Simulation summary

Q: What does PBEsol give for AuPdSn (P4/nmm)?
A: The compression modulus is 130 GPa.

Task: estimate the PET-OMat-S (machine-learned potential) result for MnRhF6 (R-3, rhombohedral) (remark: not the ground state).
Answer: compression modulus 21 GPa

Task: estimate the PET-OMat-S (machine-learned potential) result for Sr2CoAuP (P4/mmm, tetragonal).
Answer: compression modulus 43 GPa

Task: estimate the SevenNet-0 (machine-learned potential) result for Nb2IrPd (P4/mmm, tetragonal).
Answer: compression modulus 208 GPa

Q: What does PET-MAD-S 1.6 (machine-learned potential) give for CaPdAuAg (I-4m2)?
A: The compression modulus is 82 GPa.

Q: What does SevenNet-0 (machine-learned potential) give for MnZnSn (P4/nmm, tetragonal) (remark: not the ground state)?
A: The compression modulus is 60 GPa.

Q: What does MACE-MPA-0+D3(BJ) (machine-learned potential) give for BiSb3Si2O10 (P1)?
A: The compression modulus is 71 GPa.

Task: estimate the PET-OMAD-S (machine-learned potential) result for ScAuZnAl (F-43m, cubic).
Answer: compression modulus 104 GPa

Q: What does rVV10 give for ZrSn2S5Se (P3m1, trigonal)?
A: The compression modulus is 37 GPa.

Q: What does MACE-MPA-0 (machine-learned potential) give for TaTi3C2 (P-3m1, trigonal)?
A: The compression modulus is 166 GPa.

Task: estimate the PET-OMat-S (machine-learned potential) result for Sn4PbGeS2Te4 (Cm).
Answer: compression modulus 27 GPa

Task: estimate the PET-MAD-S 1.6 (machine-learned potential) result for Sc3Pt2 (P-3m1, trigonal).
Answer: compression modulus 108 GPa

Task: estimate the PET-OMAD-S (machine-learned potential) result for Al2Si2AsP (Cm, monoclinic).
Answer: compression modulus 78 GPa

Q: What does HSE06 give for MnCoPtAl (F-43m, cubic)?
A: The compression modulus is 152 GPa.

Task: estimate the PBEsol result for LiCu3 (Pmm2, orthorhombic).
Answer: compression modulus 111 GPa

Task: estimate the PET-OMat-S (machine-learned potential) result for Zn6HgS6Se (R3m).
Answer: compression modulus 63 GPa

Task: estimate the LDA result for ZrSi2O6 (P-31m, trigonal).
Answer: compression modulus 272 GPa

Q: What does PBEsol give for La6Al2NO (Fm-3m, cubic)?
A: The compression modulus is 73 GPa.

Task: estimate the r2SCAN result for GdSnO (P4/nmm, tetragonal).
Answer: compression modulus 75 GPa

Task: estimate the EAM (force field) result for Pt2Cu3 (C2/m, monoclinic).
Answer: compression modulus 173 GPa

Q: What does PET-MAD-S 1.6 (machine-learned potential) give for Ag4SiGeS6 (Cm, monoclinic)?
A: The compression modulus is 53 GPa.

Q: What does PBEsol give for Y2NiP (Amm2, orthorhombic)?
A: The compression modulus is 96 GPa.

Task: estimate the HSE06 result for YAu2Tl (Fm-3m, cubic).
Answer: compression modulus 84 GPa

Task: estimate the MACE-MPA-0 (machine-learned potential) result for PtAsTe (Pmn2_1, orthorhombic).
Answer: compression modulus 98 GPa